First-principles data

According to MACE-MPA-0 (machine-learned potential), Mo4Cr4CN7 [P3m1] has a mean atomic volume of 9 Å³/atom.